Crystal; Case; Functional; Remark; Energy of the 0/-1 charge transition level above the valence-band maximum of silicon [eV]
SiO2 on Si(001) (model 3); Si dangling bond (backed by three Si, a centre of the Pb family) with added S near the interface, 0.9 Å into the Si from interface 1; r2SCAN meta-GGA; "one site in one model; one charge is only metastable; a lower structure may be missing; the passivant also bonds to other atoms; its rebonding leaves an atom further out short of a bond; the same calculation in HSE06 missed its lab check"; 0.89